Ta₂CN (space group P-6m2, No. 187), (11-20)-oriented surface, t_film = 7.4 Å by DFT (PBEsol) => surface formation energy 3.2 J/m^2